First-principles data

| formula | symmetry | system | functional | remark | misfit volume per Pb solute atom with respect to the pure host [Å^3] |
|---|---|---|---|---|---|
| ruthenium | P63/mmc, #194 | ordered alloy with Pb substituting for 1 of 16 Ru atoms, neutral Ru15Pb supercell, space group P-6m2 | r2SCAN meta-GGA | good to about 1 Å³ | 8.7 |